DFT results

Within DFT-HSE06, Na2YSbTe4 (P2/m) is found to have a calculated smallest direct gap of 1.712 eV.
GaCl (Cmcm) (+1.6% uniaxial strain along [001]) was studied in HSE06+D3(BJ) (remark: doubtful: it relaxed to a cell whose proportions differ from the given one's by over 8%), where its calculated smallest direct gap equals 1.429 eV, its energy relative to the unstrained cell equals 1.424 meV/atom and its uniaxial stress, positive in tension equals 1.153 GPa.
Within evGW0@r²SCAN, Ga<sub>2</sub>BP<sub>3</sub> (P3m1, no. 156) (uniaxial strain ∥ [0001]: -2.4%) is found to have a calculated smallest direct gap of 1.764 eV.
Within r²SCAN0, B<sub>2</sub>NP (Pmc2<sub>1</sub>, no. 26) (under biaxial strain of +2.4% in the (001) plane) is found to have a calculated smallest direct gap of 2.669 eV.
Within DFT (LDA), Al3AsSb2 (P3m1) (at 1 GPa) is found to have a calculated smallest direct gap of 0.431 eV.
Within mBEEF, Sr3OTe2 (P-3m1) is found to have a calculated smallest direct gap of 2.388 eV.
Sn<sub>3</sub>Si<sub>5</sub> (I-42m, no. 121) was studied in HSE12, where its calculated smallest direct gap equals 1.329 eV and its hole mass (harmonic mean over directions) equals 0.163 m_e.
Within DD-RSH-CAM, CaZrGeO<sub>5</sub> (C2/c, no. 15) (under biaxial strain of -0.8% in the (001) plane) is found to have a calculated smallest direct gap of 7.513 eV.
Within DFT-HSE06, Pb4SSe2Te (P4/mmm) (-1% biaxial strain in the (001) plane) is found to have a calculated smallest direct gap of 0.468 eV.
Within DFT-HSE06, weberite-type Y<sub>3</sub>TaO<sub>7</sub> (C222<sub>1</sub>, no. 20) is found to have a calculated smallest direct gap of 5.484 eV.
InAl<sub>5</sub>P<sub>6</sub> (C222, no. 21) (with the lattice vectors of InAl<sub>5</sub>As<sub>6</sub>) was studied in DFT (LDA), where its calculated smallest direct gap equals 1.667 eV.
Sr<sub>5</sub>MgS<sub>6</sub> (C2/m, no. 12) (uniaxial strain ∥ [010]: -1.2%) was studied in DFT-HSE06, where its calculated smallest direct gap equals 4.005 eV, its energy relative to the unstrained cell equals 0.930 meV/atom and its uniaxial stress, positive in tension equals -0.964 GPa.
MgHgZn<sub>2</sub>Te<sub>4</sub> (P3m1, no. 156) (under biaxial strain of -1% in the (0001) plane) was studied in DFT-PBEsol, where its calculated smallest direct gap equals 0.453 eV.
RbScC<sub>2</sub>O<sub>6</sub> (R-3, no. 148) was studied in DD-r²SCANH, where its calculated smallest direct gap equals 7.836 eV.
SiGe (Imm2, no. 44) (at a pressure of 0.5 GPa) was studied in DFT-HSE06, where its calculated smallest direct gap equals 0.875 eV.
WMo3S6Te2 (P3m1) was studied in M05, where its calculated smallest direct gap equals 2.416 eV.